DFT results

Formula; Space group; Case; Theory; Remark; Result
sp²-bonded amorphous BN with a single Ga interstitial; -; q = +1, E_F = E_g/2 above the VBM, average of the lowest-energy sites of all cells; HSE06 on r2SCAN geometries; "not checked against measurements; the glass is a bond-switching model; the glass settled further in some cells"; solution energy relative to an isolated Ga atom -3.06 eV
AlIr; Pm-3m, No. 221; Cl trapped at a vacancy of Al, Cl neighboring 8 Ir and 6 Al, vacancy creation included, reference states: Cl2(g) for added Cl, elemental aluminum for removed Al; PBEsol on rescaled r2SCAN geometries; "not checked against measurements; the real crystal is probably full of vacancies, unlike this ideal one"; "solution energy E_sol excluding zero-point energy 5.08 eV; impurity solution energy after r2SCAN zero-point correction 5.10 eV"
a-SiCN:H with 39 at.% H (modeled as Si36N22C28H54); -; one triplet O2 molecule, most stable site in a single supercell, center 2.19 Å from the nearest unperturbed host atom, shortest guest–host distance d(O–H) = 2.48 Å; r2SCAN on r2SCAN+rVV10 geometries; "not checked against measurements; the glass is a bond-switching model; the search can miss sites where the gas takes an electron or reacts"; dissolution energy (referenced to the free gas, negative if favorable) -0.02 eV
NiSi; Pnma, No. 62; N trapped at a vacancy of Si, N with 2 Si and 2 Ni neighbors, one Ni leaving its site to form the antisite Ni_Si, incl. vacancy formation, μ_N from N2(g), μ_Si from pure Si; r²SCAN; not checked against measurements; "solution energy E_sol excluding zero-point energy 2.87 eV; heat of solution with zero-point correction 2.91 eV"
hydrogenated amorphous silicon carbide (SiC:H) with 42% H (modelled as Si40C44H60); -; one Ne atom, at one cell's lowest site, centred 2.33 Å from the nearest atom of the undisturbed glass, closest contact Ne to H 2.38 Å; r2SCAN+rVV10; "not checked against measurements; the glass is a bond-switching model"; "dissolution energy (referenced to the free gas, negative if favorable) -0.10 eV; zero-point energy correction to the solution energy 0.02 eV"
Zr; P6_3/mmc, No. 194; Ta_{Zr} defect; r²SCAN; not checked against measurements; solution energy of Ta relative to bulk Ta 0.72 eV
single Mo interstitial in H-free a-SiOC containing 9% C; -; q = +2, E_F = E_g/2 above the VBM, average of the lowest-energy sites of all cells; HSE06 on r2SCAN geometries; "not checked against measurements; the glass is a bond-switching model"; solution energy relative to an isolated Mo atom -0.73 eV
HfSiO4 in non-crystalline form; -; one Ar atom, most stable site in a single supercell, center 2.63 Å from the nearest unperturbed host atom, shortest guest–host distance d(Ar–O) = 2.77 Å; rev-vdW-DF2 on r2SCAN+rVV10 geometries; "not checked against measurements; a learned potential made the glass"; dissolution energy (referenced to the free gas, negative if favorable) 0.13 eV
Al3Ni2; P-3m1, No. 164; O trapped at a vacancy of Ni, O coordination: 4 Al, incl. E_f(V_Ni) vs. elemental Ni, O source: H2O, H2 released; RPBE on rescaled r2SCAN geometries; not checked against measurements; "solution energy E_sol excluding zero-point energy 1.29 eV; impurity solution energy after r2SCAN zero-point correction 1.06 eV"
interstitially incorporated Cu in amorphous Ta4N5; -; starting positions at the largest voids, after relaxation, mean over sites; r²SCAN; "not checked against measurements; a learned potential made the glass; the glass settled further at some sites"; solution energy relative to bulk Cu 0.99 eV
extra Zn atom in porous organosilicate glass (SiCOH) with two methyl groups to three Si; -; q = +2, E_F = E_g/2 above the VBM, average of the lowest-energy sites of all cells; r²SCAN; "not checked against measurements; the glass is a bond-switching model"; "solution energy relative to bulk Zn 3.78 eV; solution energy relative to an isolated Zn atom 2.31 eV"
silicon oxycarbide (amorphous, 9 at% C, 0 at% H, model formula Si42C10O64); -; one NO molecule, most stable site in a single supercell, center 3.12 Å from the nearest unperturbed host atom, shortest guest–host distance d(N–O) = 2.96 Å; rev-vdW-DF2 on r2SCAN+rVV10 geometries; "not checked against measurements; the glass is a bond-switching model; the search can miss sites where the gas takes an electron or reacts"; dissolution energy (referenced to the free gas, negative if favorable) -0.30 eV